Computed values

| compound | system | theory | remark | shift of the electron barrier (positive if the effective work function rises) [eV] |
|---|---|---|---|---|
| Cl on N's site in a stack of amorphous HfO2 between TiN(001) electrodes with 5.2 more O per nm² | in the electrode's outer plane at interface 1, at a site bonded to 1 Hf + 5 Ti, 8.6×10¹³ per cm² | r²SCAN | one site in one model; includes another atom's leaving its site; another form of the defect shifts it differently; only its sign was checked against measurements | -0.30 |